Calculated properties

low-density a-InGaZnO₄ (ρ = 4.75 g/cm³), Zn atom (bonded to 3 O; 3.58 Å from the defect) at interstitial H (charge -1; as a hydroxyl; nearest metals Zn at 2.4 Å, In at 2.7 Å, In at 2.8 Å, Zn at 2.9 Å and In at 2.9 Å) by r²SCAN (remark: such values missed their lab check; a learned potential made the glass; metals trap two of the electrons, and in HSE06 such forms are almost never as stable as charge +1; includes a lasting rearrangement of the glass) -> ⁶⁷Zn quadrupolar coupling constant C_Q 53.6 MHz, quadrupolar asymmetry parameter η_Q 0.75